Simulation summary

monoclinic RhTeCl (C2/m); r2SCAN+rVV10 shifted to the HSE06 gap; static index of refraction (electronic only) 3.14; high-frequency dielectric constant ε∞ 9.88; n at 589 nm 3.97; birefringence Δn at long wavelengths 0.542; Δn(589 nm) 1.080; energy at which direct absorption first reaches 1 per micrometre 1.84 eV